Within transition-state theory with Eckart tunneling on r2SCAN-D4//ωB97X-D3(BJ), the homogeneous gas-phase protolytic reaction between Hf(CH3O)I3 and CH3OH producing Hf(CH3O)2I2 and HI (remark: the same calculation in ωB97M-V missed its lab check on rates) is found to have a log10(k∞/cm³ molecule⁻¹ s⁻¹) at 100 °C of -14.2, a log10(k∞/cm³ molecule⁻¹ s⁻¹) at 200 °C of -14.1, a log10(k∞/cm³ molecule⁻¹ s⁻¹) at 300 °C of -14.1 and a log10(k∞/cm³ molecule⁻¹ s⁻¹) at 400 °C of -14.0.

Within PBEsol on r2SCAN+rVV10 geometries, Ruddlesden-Popper Sr4Ti3O10 with 4 Ba for Sr in 2 formula units (lowest arrangement found, stress-free, space group Fmm2, the ideal Ruddlesden-Popper cell's axes a ≤ b) (remark: this method missed its lab check) is found to have an ε∞ along a of 5.80, a relative permittivity at optical frequencies for E ∥ b of 5.80 and a high-frequency dielectric constant along c of 5.60.